Crystal; Space group; System; Method; Remark; Surface formation energy [J/m^2]
lithium nickel phosphide LiNi2P2; I4/mmm, no. 139; (105) facet, no spin; r2SCAN; -; 1.0
lanthanum titanium oxide La2Ti3O9; C2/m, no. 12; (310) facet; r2SCAN; -; 1.1
Heusler Fe2MnGe (110) surface; -; -; r2SCAN; -; 1.6
wurtzite CdTe (10-10) surface; -; -; r2SCAN+rVV10; -; 0.3
lithium strontium tin oxide Li2SrSnO4; I-42m, no. 121; (100) facet; r2SCAN; -; 1.0
SrCaLaBiO6 (11-2) surface; Pc, no. 7; -; r2SCAN; may be polar; 1.2
Sc6As5S (10-1) surface; C2/m, no. 12; -; r2SCAN; -; 0.7
B20 PtAl; P213; (110) surface; LDA; -; 2.1
titanium silicide Ti2Si; I4/mcm, no. 140; (111) facet; LDA; -; 2.6
Ag2CdSnSe3S (011) surface; P1, no. 1; -; r2SCAN+rVV10; -; 0.5
Ti-Fe compound TiFe7; Im-3m, no. 229; (411) facet; r2SCAN; -; 2.5
barium strontium arsenide BaSrAs3; Pnna, no. 52; (101) facet; r2SCAN+rVV10; -; 0.5
niobium aluminum carbide Nb3Al3C; Fd-3m, no. 227; (311) facet; r2SCAN; -; 2.2
La3Ni2Si3; Cmcm; (001) surface, no spin; r2SCAN; -; 1.0
lanthanum silver sulfide La5AgS8; I-4, no. 82; (211) facet; r2SCAN; -; 0.6
Ni6MnO8; Cmmm; (011) surface; r2SCAN+U; -; 1.2
zinc aluminum oxide Zn2Al2O5; R3m, no. 160; (11-20) facet; r2SCAN; -; 1.2
CrB-type NbB (111) surface; -; -; r2SCAN; -; 3.1
niobium cobalt boride NbCoB2; Pnma, no. 62; (112) facet; r2SCAN; -; 3.1
gamma′-Fe3PtN (310) surface; -; -; r2SCAN; -; 1.9
Ba-Cu-Ga compound BaCu2Ga; R-3m, no. 166; (0001) facet; PBEsol; -; 0.8
strontium gallium oxide Sr3Ga2O6; P1, no. 1; (010) facet; r2SCAN+rVV10; -; 1.2
ScTiSb; P4/nmm; (001) surface; r2SCAN; -; 0.9
Y-Pd-Ga compound YPd6Ga4; P-6m2, no. 187; (10-11) facet; r2SCAN; -; 1.4